First-principles data

We ran r²SCAN on tetragonal Mg2Ta2Sc (space group I4/mmm, #139) and found that its density ρ is 7.543 g/cm³, its average nearest-neighbor distance is 2.917 Å, its a is 2.917 Å, its cell length c is 23.57 Å and its mean Ta-site bond distance (CN = 12) is 3.038 Å.
We ran vdW-DF-C09 on monoclinic C2H8N4O3 (space group P21/c, #14) (external pressure of 1 GPa) and found that its effective mass of electrons is 2.73 m₀.